1. ScSrBaSbO6 (F-43m, cubic): r2SCAN meta-GGA density 5.992 g/cm3, mean distance to the closest neighbouring atom 2.173 Å, lattice parameter along the a axis 8.146 Å, mean interatomic distance between barium and its 12 nearest neighbouring atoms 2.881 Å, mean interatomic distance between strontium and its 12 nearest neighbouring atoms 2.881 Å
2. VTiTaN3 (P3, trigonal): r2SCAN meta-GGA density 8.637 g/cm3, mean distance to the closest neighbouring atom 2.017 Å, lattice parameter along the a axis 5.058 Å, cell length c 5.585 Å, avg. 1NN shell distance (Ti site) 2.063 Å
3. Rb2AuAgTe2 (C2/m): r2SCAN meta-GGA density 4.908 g/cm3, mean distance to the closest neighbouring atom 2.993 Å, lattice parameter along the a axis 16.49 Å, cell length b 5.326 Å, cell length c 5.635 Å, lattice angle β of the conventional cell 91.43 deg
4. ZnMgS2 (I4_1/amd, tetragonal): r2SCAN meta-GGA density 3.781 g/cm3, mean distance to the closest neighbouring atom 2.522 Å, lattice parameter along the a axis 5.144 Å, cell length c 10.21 Å, ⟨d⟩ from the Zn site to its 6 NNs 2.550 Å
5. Al4Ga3P3As4 (R3m, rhombohedral): r2SCAN meta-GGA density 3.866 g/cm3, mean distance to the closest neighbouring atom 2.401 Å, lattice parameter along the a axis 3.949 Å, cell length c 67.72 Å, ⟨d⟩ from the Ga site to its 4 NNs 2.417 Å
6. PbRhTiLi (F-43m, cubic): r2SCAN meta-GGA density 9.424 g/cm3, mean distance to the closest neighbouring atom 2.754 Å, lattice parameter along the a axis 6.360 Å, ⟨d⟩ from the Pb site to its 8 NNs 2.754 Å
7. NiCo2Ta (P4/mmm, tetragonal): r2SCAN meta-GGA density 12.54 g/cm3, mean distance to the closest neighbouring atom 2.545 Å, lattice parameter along the a axis 3.659 Å, cell length c 3.537 Å, ⟨d⟩ from the Co site to its 12 NNs 2.559 Å
8. TaBiO4 (Cmc2_1, orthorhombic): r2SCAN meta-GGA density 9.042 g/cm3, mean distance to the closest neighbouring atom 2.015 Å, lattice parameter along the a axis 3.923 Å, cell length b 15.15 Å, cell length c 5.612 Å, ⟨d⟩ from the Ta site to its 6 NNs 1.988 Å [experiment: TaBiO4 (phase not stated): density 9.149 g/cm³ (from XRD lattice parameters)]
9. Mg5HgS3Se3 (P3m1, trigonal): HSE06 hybrid DFT density 3.622 g/cm3, mean distance to the closest neighbouring atom 2.511 Å, lattice parameter along the a axis 4.139 Å, cell length c 20.24 Å, ⟨d⟩ from the Mg site to its 4 NNs 2.530 Å
10. YRu2AsSi (I4mm): r2SCAN meta-GGA density 7.748 g/cm3, mean distance to the closest neighbouring atom 2.533 Å, lattice parameter along the a axis 4.160 Å, cell length c 9.760 Å, ⟨d⟩ from the As site to its 5 NNs 2.448 Å
11. V4SeS7 (R3m, rhombohedral): r2SCAN+D3(BJ) density 3.859 g/cm3, mean distance to the closest neighbouring atom 2.341 Å, lattice parameter along the a axis 6.514 Å, cell length c 17.82 Å, mean interatomic distance between selenium and its 3 nearest neighbouring atoms 2.515 Å, mean interatomic distance between sulfur and its 3 nearest neighbouring atoms 2.350 Å
12. Ni2TiP2 (P-3m1, trigonal): r2SCAN meta-GGA density 5.702 g/cm3, mean distance to the closest neighbouring atom 2.260 Å, lattice parameter along the a axis 3.630 Å, cell length c 5.798 Å, ⟨d⟩ from the Ti site to its 12 NNs 2.757 Å